{"compound": "Si DB (N_3 back-bonds) with added H, Si3N4 on polar Al0.25Ga0.75N, near-interface", "system": "1.0 Å into amorphous Si3N4 from interface 2 (N face, (000-1), of Al0.25Ga0.75N)", "method": "HSE06 hybrid DFT", "remark": "one site in one model; a lower structure may be missing; a form with H as a separate proton is probably lower; not checked against measurements", "H binding energy, E_F at the top of the Al0.25Ga0.75N valence band, reference interstitial H 5.7 Å into amorphous Si3N4, positive when bound [eV]": -3.88}